{"compound": "MgSc3Pt2", "space_group": "P4/mmm, no. 123", "system": "on the lattice of MgSc3Ni2", "method": "TM", "D(E) averaged from about 0.2 eV below to about 0.2 eV above E_F [states/eV per atom]": 0.835}
{"compound": "Hf2VW3", "space_group": "P4/mmm, no. 123", "method": "r²SCAN", "D(E) averaged from about 0.2 eV below to about 0.2 eV above E_F [states/eV per atom]": 1.251}
{"compound": "CuSnSb2", "space_group": "I-42d, no. 122", "method": "BEEF-vdW", "D(E) averaged from about 0.2 eV below to about 0.2 eV above E_F [states/eV per atom]": 0.563}
{"compound": "Ru5Mo3", "space_group": "P4/mmm", "method": "AM05", "remark": "doubtful", "D(E) averaged from about 0.2 eV below to about 0.2 eV above E_F [states/eV per atom]": 1.133}
{"compound": "Rh3Ni", "space_group": "P63/mmc", "system": "at 8 GPa", "method": "TASK", "D(E) averaged from about 0.2 eV below to about 0.2 eV above E_F [states/eV per atom]": 0.953, "spin polarisation of the electronic states near the Fermi level [%]": -26.12, "max. atomic spin moment m_s [Bohr magnetons]": 1.014}
{"compound": "Co4Al3Ge", "space_group": "Pmmm, no. 47", "method": "PBEsol", "D(E) averaged from about 0.2 eV below to about 0.2 eV above E_F [states/eV per atom]": 0.525, "spin polarisation of the electronic states near the Fermi level [%]": 46.53, "max. atomic spin moment m_s [Bohr magnetons]": 0.429, "MAE (positive for easy axis) [meV/atom]": -0.001, "uniaxial magnetocrystalline anisotropy constant K_u (positive for easy axis) [MJ/m³]": -0.011, "orbital moment m_orb of the most strongly magnetic element [Bohr magnetons]": 0.014}
{"compound": "Re4Fe2PtPd3", "space_group": "P4mm, no. 99", "method": "vdW-DF-cx", "D(E) averaged from about 0.2 eV below to about 0.2 eV above E_F [states/eV per atom]": 1.006, "spin polarisation of the electronic states near the Fermi level [%]": 6.88, "max. atomic spin moment m_s [Bohr magnetons]": 1.812}
{"compound": "WCoSi", "space_group": "F-43m, no. 216", "method": "r²SCAN", "D(E) averaged from about 0.2 eV below to about 0.2 eV above E_F [states/eV per atom]": 1.375, "mean carrier speed at the Fermi energy [10⁵ m/s]": 2.329}
{"compound": "Zr3Co2Cu3", "space_group": "P-62m", "system": "-2.25% uniaxial strain along [0001]", "method": "LDA", "D(E) averaged from about 0.2 eV below to about 0.2 eV above E_F [states/eV per atom]": 0.850}
{"compound": "C15 UAl2", "system": "+2.4% uniaxial strain along [001], other dimensions held", "method": "r2SCAN+SOC", "D(E) averaged from about 0.2 eV below to about 0.2 eV above E_F [states/eV per atom]": 1.310, "max. atomic spin moment m_s [Bohr magnetons]": 2.354, "largest magnitude of the atomic orbital moment μ_L [Bohr magnetons]": 1.835}
{"compound": "Er2Pt2In", "space_group": "P4/mbm, no. 127", "method": "PBEsol", "D(E) averaged from about 0.2 eV below to about 0.2 eV above E_F [states/eV per atom]": 2.681, "spin polarisation of the electronic states near the Fermi level [%]": -72.61, "max. atomic spin moment m_s [Bohr magnetons]": 2.560}
{"compound": "YZrGe", "space_group": "I4/mmm, no. 139", "method": "vdW-DF3-opt2", "D(E) averaged from about 0.2 eV below to about 0.2 eV above E_F [states/eV per atom]": 1.152}